Simulation summary

[rev-vdW-DF2] trigonal TiMoTe4 (space group No. 164): ΔE_f = -0.4 eV/atom
[r²SCAN] orthorhombic VTa2C3 (space group No. 71), biaxial ε_∥ = -2.4%, (001) plane: atomic volume = 10 Å³/atom